Simulation summary

## amorphous InGaZnO$_4$ (quenching rate = 3 K/ps) with one O atom replaced by N, original O-site coordination: 1 Ga + 3 Zn at 1.85, 2.03, 2.07 and 2.09 Å, respectively
r²SCAN results
remark: a learned potential made the glass; not checked against measurements, and a related check on crystals missed; a single hole may be bound too weakly; one site in one model; includes a lasting rearrangement of the glass
effective two-electron correlation energy (U_eff): -0.26 eV

## near-interfacial H_i defect in the SiO$_2$-on-4H-SiC(1$\bar{1}$00) structure, 2.9 Å into the 4H-SiC from interface 1, bonded to 1 C + 1 Si at charge +1, bonded to 3 Si at charge -1
r²SCAN results
remark: one site in one model; its depth differs with its charge; the same calculation in HSE06 missed its lab check
effective correlation energy U for defect charge q = 0: -0.95 eV

## hydrogen interstitial close to the amorphous Al$_2$O$_3$/amorphous InGaZnO$_4$ interface, 4.5 Å from interface 1 in a-InGaZnO$_4$, bonded to 1 O for q = +1 and to 1 Ga for q = -1
HSE06 results
remark: one site in one model; the H stays a proton, with its electrons on the stack's own atoms; its depth differs with its charge; this method missed its lab check
effective correlation energy U for defect charge q = 0: -2.02 eV

## hydrogen interstitial close to the amorphous HfO$_2$/amorphous InGaZn$_4$O$_7$ interface, 3.4 Å from interface 1 in a-InGaZn$_4$O$_7$, bonded to 1 O for q = +1 and to 2 Zn for q = -1
HISS results
remark: one site in one model; a charge may be bound only by the small cell; the same calculation in HSE06 missed its lab check
effective correlation energy U for defect charge q = 0: -4.25 eV